DFT results

Crystal	Symmetry	Functional	Remark	Net magnetic moment [μB/atom]	expt.
FMgPSr	P4/nmm, No. 129	r²SCAN	-	0.00	-
beta-zirconium molybdate	-	r²SCAN	-	0.00	-
rhombohedral BFO	R3c, No. 161	r²SCAN+U+rVV10	-	0.00	BiFeO3 (perovskite): saturation moment per atom = 0.01 μB (in a saturating field, 5 K, weak ferromagnetism of canted antiferromagnet, epitaxial film, SQUID magnetometry)
silver orthovanadate	Pmn21, No. 31	r²SCAN	-	0.00	-
AsIrO4	P21/c, No. 14	r²SCAN+rVV10	-	0.00	-
CCo3Li	Pm-3m, No. 221	r²SCAN	-	0.91	-
IrO5Sc2	P-1, No. 2	r²SCAN	the magnetic order is undecided	0.12	-
Sn5SrZn	Cmc21, No. 36	r²SCAN	-	0.00	-
OsW	Pm-3m, No. 221	r²SCAN	-	0.00	-
ordered Mg0.25Zn0.75S	Pmc21, No. 26	r²SCAN	-	0.00	-
beta-diantimony trioxide	-	r²SCAN+U+rVV10	-	0.00	-
As8Ca8LiNa7	F-43m, No. 216	HSE06	-	0.00	-